Simulation summary

calcium molybdenum oxide(001) (I41/a), film 11.1 angstroms in thickness by DFT (LDA) → specific surface energy 0.65 J/m2
WGeSi(110) (I4mm), film 11.6 angstroms in thickness by DFT-PBE → specific surface energy 1.96 J/m2
diindium trioxide(100) (C2/m), film 5.8 angstroms in thickness by PW91 (remark: doubtful: it includes the strain energy of another functional's geometry) → specific surface energy 0.71 J/m2
CsCl-type rhodium aluminide(110), film 8.5 angstroms in thickness by DFT-PBE → specific surface energy 1.82 J/m2
CoPt (P2/m), (001) surface, 6.5 Å film by DFT-PBEsol → specific surface energy 2.08 J/m2
H-lanthanum orthoborate(010), film 5.1 angstroms in thickness by DFT-PBE → specific surface energy 0.94 J/m2
bismuth thioiodide(010) (Pnma), film 6.2 angstroms in thickness by DFT (r2SCAN) (remark: doubtful: it includes the strain energy of another functional's geometry) → specific surface energy 0.37 J/m2
lithium magnesium nitride(101) (P42/mmc), film 8.6 angstroms in thickness by PET-OMat-S+D3(BJ) (machine-learned potential) → specific surface energy 1.16 J/m2